Calculated properties

Q: What does PET-OMat-S (machine-learned potential) give for Mg3PAs [Pmm2] (+1% biaxial strain in the (001) plane)?
A: The energy difference ΔE with respect to the unstrained lattice is 1.563 meV/atom and the mean in-plane normal stress in the tension-positive convention is 1.061 GPa.

Task: estimate the PBEsol result for cubic perovskite lanthanum aluminum oxide (+2.25% shear strain between [001] and [110]) (remark: without LO-TO splitting).
Answer: top zone-centre optical mode 688 cm^-1